We ran r²SCAN on the Σ67 (337)[1-10] symmetric tilt grain boundary in rock-salt MgO and found that its radius of the largest interstitial hole, to the nearest nucleus is 2.43 angstrom.